Calculated properties

Formula; Symmetry; System; Theory; Remark; Result
Na3SbO3; I-43m, cubic; V_{Na} center, under the most favorable growth conditions for the defect; r2SCAN with HSE06 band edges; further charges may be stable; "defect formation energy of the 0 charge state for EF at the valence band edge 1.90 eV; defect formation energy of the -1 charge state for EF at the valence band edge 3.14 eV"
3R-AgRhO2 (10-11) surface; -; terminated by half a plane of Ag, with O beneath, from the bulk band edges; r²SCAN; -; conduction band minimum below the vacuum level 4.72 eV
KDy(SO4)2·H2O (010) surface; P2_1/c, monoclinic; OH-terminated, with OH and O beneath; r²SCAN; -; "shift of the outer O atoms toward the vacuum, relative to the slab midplane -0.34 angstrom; shift of the outer H atoms toward the vacuum, relative to the slab midplane 0.10 angstrom"
zinc-blende BAs (100) surface; -; terminated by half a plane of As, with B beneath, from the bulk band edges; HSE06; -; conduction band minimum below the vacuum level 3.48 eV
Y2Mo3O12; P-42_1m, tetragonal; Zr_{Y} center; r2SCAN with HSE06 band edges; further charges may be stable; spectral width of the emission at T = 300 K (h⁺ capture, initial q = 0) 0.72 eV
EuCuTeF (101) surface; P4/nmm, tetragonal; Te-terminated, with CuF beneath, from the bulk band edges; r²SCAN; -; ionization potential 3.64 eV
KLaTe2; R-3m, rhombohedral; Te_{i} center, under the most favorable growth conditions for the defect; r2SCAN+rVV10 with HSE06 band edges; further charges may be stable; "defect formation energy of the +2 charge state for EF at the valence band edge 0.99 eV; defect formation energy of the +1 charge state for EF at the valence band edge 1.25 eV; defect formation energy of the 0 charge state for EF at the valence band edge 1.49 eV; defect formation energy of the -1 charge state for EF at the valence band edge 3.89 eV; defect formation energy of the -2 charge state for EF at the valence band edge 5.79 eV"
tusionite (MnSn(BO3)2); -; (01-12) slab, terminated by half a plane of O, with half a plane of B2O2, half a plane of O and MnSn beneath, from the bulk band edges; r2SCAN+U; -; conduction band minimum below the vacuum level 3.98 eV
KZn₄P₃; R3̄m; zinc-on-potassium antisite, in the growth environment that most promotes this defect; r2SCAN with HSE06 band edges; -; ΔHf (EF = E_VBM + Eg/2) 0.94 eV
beta-Si3N4; -; Hf_{Si}-Hf_{Si} pair; HSE06; -; "pairing energy (p-type limit, EF = Ev, positive means attraction) 0.00 eV; pairing energy (EF = Ev + Eg/2, positive means attraction) 0.00 eV; pairing energy (neutral defects, positive means attraction) 0.00 eV"
Ca2Mg2GeSi; P4mm, tetragonal; B_{Ge} center; HSE06; -; "(-/0) charge transition level above the VBM 0.01 eV; (-/0) charge transition level below the CBM 0.48 eV"
antiperovskite Mn3NiN (110) surface; Pm-3m, cubic; terminated by half a plane of Mn, with MnNiN beneath; r²SCAN; -; WF 3.61 eV
Mn3O(PO4)3 (100) surface; P2_1/m, monoclinic; O-terminated, with MnO2 beneath; r²SCAN; -; surface formation energy 0.50 J/m^2
Ca4Al2Si2O11; C2; Al on Si's site, in the growth that favours it most; r2SCAN with HSE06 band edges; further charges may be stable; "defect formation energy of the +1 charge state for EF at the valence band edge 1.50 eV; defect formation energy of the 0 charge state for EF at the valence band edge 1.23 eV; defect formation energy of the -1 charge state for EF at the valence band edge 2.32 eV"
GeSi2O6; C2/c, monoclinic; Al_{Ge} center; r2SCAN with HSE06 band edges; further charges may be stable; "(-/0) charge transition level above the VBM 2.50 eV; (-/0) charge transition level below the CBM 4.13 eV"
Rb3Pr3P4S16; P-1, triclinic; V_{S} center, lattice site 2i, frac. coords [0.27, 0.08, 0.7]; HSE06; "further charges may be stable; 4f levels left out"; "(+/2+) charge transition level above the VBM 0.43 eV; (+/2+) charge transition level below the CBM 2.84 eV; (0/+) charge transition level above the VBM 0.85 eV; (0/+) charge transition level below the CBM 2.42 eV"